Calculated properties

BN (boron nitride) (space group F-43m, No. 216), 30° partial dislocation of Shockley type, Burgers vector 1/6⟨112⟩, line along ⟨110⟩, glide plane (111), core structure: shuffle set, without the glide set's core column, dipole array with cores 12 Å apart by dielectric-dependent r²SCAN hybrid on r²SCAN geometries (remark: the same calculation in r2SCAN missed its lab check) -> relative core energy ΔE_core (vs the r2SCAN ground-state core, mean of B and N cores) 0.987 eV/Å
ZnTe (zinc telluride) (space group F-43m, No. 216), 90° partial dislocation of Shockley type, Burgers vector 1/6⟨112⟩, line along ⟨110⟩, glide plane (111), core structure: glide set, unreconstructed, dipole array with cores 20 Å apart by dielectric-dependent r²SCAN hybrid on r²SCAN geometries (remark: the same calculation in r2SCAN missed its lab check; the structures' cores lie at unlike spacings) -> relative core energy ΔE_core (vs the r2SCAN ground-state core, mean of Te and Zn cores) 0.000 eV/Å